Simulation summary

We ran DFT (PBE) on PbBi [P4/mmm, no. 123] and found that its volume per atom is 32.3 Å^3/atom.
We ran DFT (PBE) on Hg4GeS6 [Cc] (-0.75% biaxial strain in the (001) plane) and found that its a is 12.59 angstrom, its lattice parameter b is 7.291 angstrom, its length of lattice vector c is 12.78 angstrom, its density is 6.418 g/cm^3, its mean nearest-neighbor separation is 2.410 angstrom and its shortest bond length from Ge to its first coordination sphere is 2.211 angstrom. Measurements on unstrained Hg4GeS6 (low-temperature monoclinic, Cc) find a density of 6.92 g/cm³ (calculated from lattice parameters, X-ray density).
We ran DFT (PBE) on copper stannate [R-3, no. 148] (keeping the MnSnO<sub>3</sub> lattice) and found that its net magnetic moment μ is 0.00 μB per atom.
When Ta3VO10 [Amm2] (+3% shear strain between [001] and [100]) is calculated with DFT (PBE) (remark: doubtful), the harmonic mean of the directional hole effective masses is 6.432 m_e.